First-principles data

transition-state theory on r2SCAN+rVV10 gives aniline adsorbed on (0001)-oriented hexagonal La₂O₃ with a hydroxyl-terminated surface carrying 10.0 OH sites per nm² (10 Pa gas pressure, 1.20 nm² cell) (remark: not checked against measurements; includes a rearrangement of the surface; the slab has a lower form; the surface has many forms, and lower ones may exist) a log₁₀ of the equilibrium fractional surface coverage of the undissociated molecule at 250 °C, reactions excluded of -3.5.

r2SCAN+rVV10 predicts that a CuInP2S6-type monolayer of CuInP2S6 (at +1% biaxial strain, in a form with the mobile ion in the middle plane, moved towards the phosphorus, on the polar form's lattice) (remark: not checked against measurements) has a relative energy (polar phase taken as zero) of 274.63 meV per 10-atom cell.

RPBE//rev-vdW-DF2 gives the reaction SiF* + H* → HF* + Si* on Ir(211) (remark: not checked against measurements) an energy change of the surface reaction, each species adsorbed on its own of 2.01 eV.

a collision-limit estimate on ωB97M(2)//PBE0-D3(BJ) gives the gas-phase reaction Ti(CH2Ph)(NMe2)3 → Ti(NMe2)3 + CH2Ph (remark: not checked against measurements) a common logarithm of an upper bound on the high-pressure-limit rate constant in s⁻¹ at 200 °C of -8.0, a common logarithm of an upper bound on the high-pressure-limit rate constant in s⁻¹ at 300 °C of -3.1 and a common logarithm of an upper bound on the high-pressure-limit rate constant in s⁻¹ at 400 °C of 0.3.

PBE0-D3(BJ)//ωB97X-D3(BJ) predicts that the process e⁻ + Fe(OH) → Fe⁻ + OH (DEA, gas phase) (remark: not checked against measurements; a ground state's spin is unsure) has a thermochemical threshold Eth(0 K) of 3.27 eV.

harmonic transition-state theory on optB88-vdW//rev-vdW-DF2 gives the reaction CH3C(CH2)N* → CH3C(CH)N* + H* on Co(0001) (remark: the same calculation in rev-vdW-DF2 missed its lab check on barriers) a decadic logarithm of the forward rate coefficient in s⁻¹ at 200 °C of 8.9, a decadic logarithm of the forward rate coefficient in s⁻¹ at 300 °C of 9.7, a decadic logarithm of the forward rate coefficient in s⁻¹ at 400 °C of 10.3 and a log10 of the site-normalized backward rate constant in s⁻¹ at unit coverages, 300 °C of 8.9.

HSE06 on r2SCAN geometries gives a Zn atom (bonded to 4 O; 2.55 Å from the defect) at an O vacancy holding one H (charge +1; as H on metal; the missing O was bonded to 4 Zn; nearest metals Zn at 2.1 Å, Zn at 2.3 Å, Zn at 2.4 Å, Zn at 2.6 Å and Zn at 3.3 Å) in amorphous In-Ga-Zn-O (In:Ga:Zn = 1:1:4) (remark: such values missed their lab check; a learned potential made the glass; includes a lasting rearrangement of the glass) an electric quadrupole interaction constant C_Q(⁶⁷Zn) of 20.3 MHz.

PBEsol on r2SCAN+rVV10 geometries predicts that a substrate-free ZrO₂ film with a thickness of 6 cation layers, cut parallel to the (001) plane of the polar Pca21 crystal (Ps along c, 1×2 surface mesh, O²⁻ added to and removed from the positive and negative faces respectively, 1 each per 53 Å² cell) (remark: not checked against measurements; rough, as the bare film leaves this phase) has an energy of the modified slab minus that of the bare slab, per pair of charges added to the faces of 1.371 eV.

r2SCAN predicts that a F_O-Hᵢ pair in alpha-quartz SiO₂ (P3₂21) (global-minimum configuration found for each charge state) (remark: the pair may not be bound; not checked against measurements) has an ε(2-/0) − Ev of 6.37 eV, a ∂(ε(0/-2) − E_VBM)/∂P of -28 meV/GPa and a d[EC − ε(0/-2)]/dP of 121 meV/GPa.

PBE0-D3(BJ)/SMD//B3LYP-D4 predicts that the breaking of the Si-O bond in a cluster model of SiO₂, Si(OH)₃-OSiH₃, on reaction with HCl in the aqueous phase (3 more waters included explicitly, 1 mol dm⁻³ etchant with its components already associated, proceeds associatively) (remark: this method missed its lab check) has a complexation free energy at 25 °C (reactant complex minus separated reactants) of 10.0 kJ mol⁻¹, a ΔG‡(TS1) relative to separated reactants (Si–Cl formation + 2 H transfers, 25 °C) of 83.8 kJ mol⁻¹, a ΔG(isolated reactants → transition state 2) for cleavage of the Si–O bond at 25 °C of 93.4 kJ mol⁻¹ and a ΔG of the product complex vs. separated reactants (25 °C) of 50.9 kJ mol⁻¹.

HSE06 on r2SCAN geometries gives an O atom (bonded to 3 Ga; 3.69 Å from the defect) at interstitial H (charge +1; as a hydroxyl; nearest metals Ga at 2.3 Å, Ga at 2.4 Å, Ga at 2.5 Å, Ga at 2.8 Å and Ga at 3.4 Å) in amorphous indium-gallium oxide (1:5 In:Ga) (remark: such values missed their lab check; a learned potential made the glass; includes a lasting rearrangement of the glass) a C_Q(¹⁷O) of 6.27 MHz.

PBEsol on rescaled r2SCAN geometries gives a self-supporting film (orientation (110), thickness 0.68 nm) of MoSi₂ (I4/mmm) (thickness: 3 atomic layers, top-side adsorbate: ordered O at 5.6 atoms/nm², temperature: 300 K, transport direction: [11̄0]) (remark: not checked against measurements) a ballistic conductance normalised to width of 4.02 G₀/nm, a specific ballistic conductance Gb/A of 0.460 ×10¹⁵ S/m², a conductance per unit cross section relative to bulk in the ballistic limit of 3.78, a CRTA conductivity divided by the bulk value at identical τ of 2.40 and a ballistic conductance normalised by that of the bare film for the same transport direction of 0.706.

ωB97M-V/SMD//B3LYP-D4 gives HF-induced Si–H bond breaking in the SiGe model cluster Si(GeH₃)(OH)₂–H in water (3 additional explicit water molecules, 1 M etchant, associative mechanism) (remark: this method missed its lab check) an Eel(reactant complex) − Eel(separated reactants) of -37.9 kJ mol⁻¹, an electronic energy of the first saddle point (Si–F bond making with 2 H transfers) relative to the separated-reactant asymptote of -4.0 kJ mol⁻¹, an electronic energy of the intermediate (IM, adduct) relative to the separated-reactant asymptote of -18.9 kJ mol⁻¹, a TS2 electronic energy referenced to the free reactants (Si-H bond-breaking and H-transfer step) of 12.9 kJ mol⁻¹ and an E_elec(PC) rel. to isolated reactants of -118.8 kJ mol⁻¹.

r2SCAN+rVV10 predicts that a surface O atom (bonded to H and Zn, and to Zr of the adsorbate; donating an H bond to O; 0.6 Å above the adsorbate-free surface's top heavy atom) beside the adsorbed product of the step O-H* + ZrCl4 → O-ZrCl3* + HCl on hydroxylated (0001) slab of wurtzite ZnO (bridging OH: 5.6 nm⁻²) (0.92 nm⁻² coverage) (remark: the slab has an unscreened polarization field; the product may have lower forms) has a d(O–H) of 1.01 Å, a d(O–Zn) of 2.00 Å, an O(surface)-Zr(adsorbate) bond distance of 2.05 Å and a H-to-acceptor separation in the H bond donated to oxygen of 1.61 Å.

ωB97M-V//ωB97X-D3(BJ) gives the gas-phase dissociation Ge(O)Me2⁺ → Ge(O)Me + CH3⁺ (remark: not checked against measurements) a 0 K dissociation energy of 3.85 eV.

r2SCAN gives a Ga atom (bonded to 5 O; 3.63 Å from the defect) at interstitial H (charge -1; as a hydroxyl; nearest metals Ga at 2.4 Å, In at 2.6 Å, Ga at 2.7 Å, Zn at 2.8 Å and In at 3.3 Å) in amorphous InGaZnO4 (remark: such values missed their lab check; a learned potential made the glass; it may ionize in a larger cell; metals trap two of the electrons, and in HSE06 such forms are almost never as stable as charge +1) a quadrupole interaction constant C_Q of the ⁷¹Ga nucleus of 18.2 MHz and an electric field gradient asymmetry parameter of 0.40.

HSE06 (partly with r2SCAN force constants) + T-matrix and Boltzmann transport gives a Si_Al center in sapphire (Al₂O₃) (q = -1, defect density 1×10²⁰ cm⁻³, without phonon-carrier scattering, orientational average) (remark: the same calculation in r2SCAN missed its lab check on dopants that give free carriers; the defect's scattering is probably a little low) a decrease in the lattice contribution to the thermal conductivity at 300 K of 27 % and a defect-induced thermal resistivity at 300 K of 10 m K/kW.

r2SCAN+rVV10 on rescaled rev-vdW-DF2 geometries predicts that Ge in place of one Sc atom 4.9 Å below the Al/Sc-terminated Al3Sc(111) surface (remark: the same calculation in rev-vdW-DF2 missed its lab check on pure metals) has an energy to replace one scandium atom with germanium using the elemental solids as reservoirs of 3.38 eV.

r2SCAN on r2SCAN+rVV10 geometries predicts that reacted Si2Cl6 (split into Cl5Si2 (on Hf and O) and Cl (on Hf)) on hydroxylated monoclinic HfO₂ (1̄11) facet with 2.3 terminal OH and 2.3 μ-OH groups per nm² (0.76 nm⁻² coverage) (remark: other products may be lower) has a vacuum-level shift upon adsorption (vs. the adsorbate-free surface) of 0.80 eV.

r2SCAN+rVV10 predicts that layered hexagonal (held flat) AlN with Er on 8.33% of the cation sites (stress-free, one quasi-random Al44Er4N48 cell) (remark: not checked against measurements) has a relative energy (wurtzite phase = 0) of 213.8 meV per formula unit.

PBEsol ΔSCF on r2SCAN+rVV10 geometries gives a Sn atom (bonded to 4 N, and to Co and Si of the surface) of intact adsorbed Sn(NMe2)4 on bare CoSi2(111), ending in a Si-Co-Si trilayer (coverage 0.91 per nm²) (remark: its lab check passed, but had no case like this; partly dissociated, with a bond stretched by over 18%; its calibration, in a metal, may not carry over; at best metastable, as a reacted form is lower) a Sn 3d5/2 binding energy (referenced to the Fermi level, calibrated to one measured line) of 485.97 eV.

LAK + Boltzmann transport with a constant relaxation time predicts that Mo₆AgTe₆ (C2/m) (r2SCAN-relaxed structure, b < c < a) (remark: the same calculation in r2SCAN missed its lab check on Hall coefficients for a constant mean free path; without dispersion, so weakly bound layers or chains may lie too far apart; the mean Hall coefficient's sign depends on the scattering that is assumed; so anisotropic that a polycrystal's value can lie far from the mean) has a low-field ordinary Hall constant at 295 K, averaged over field directions (positive if hole-like) of -2.60 ×10⁻¹⁰ m³/C.

harmonic transition-state theory on rev-vdW-DF2 predicts that SiFCH₃* → SiCH₃* + F* on the Si-terminated tetragonal WSi₂(112) surface (remark: this method missed its lab check on barriers; the surface itself rearranges; a lower minimum than the products' lies just after the saddle) has a log10 of the site-normalized backward rate constant in s⁻¹ at unit coverages, 300 °C of 4.1.

r2SCAN gives a Zn atom (bonded to 4 O; 2.42 Å from the defect) at interstitial H (charge +1; as a hydroxyl; nearest metals Zn at 2.4 Å, In at 2.7 Å, In at 2.7 Å, Zn at 2.8 Å and In at 2.9 Å) in amorphous In-Zn oxide (In:Zn = 2:1) (remark: not checked against measurements; a learned potential made the glass; includes a lasting rearrangement of the glass; without the cell's charged background, about 0.2 eV higher per unit of positive charge; with the core hole its sign may differ) an initial-state ΔBE(Zn 1s) vs. the Zn mean in the defect-free film of 0.00 eV and an initial-state chemical shift of the Zn 1s XPS binding energy from the same atom's defect-free value of -0.17 eV.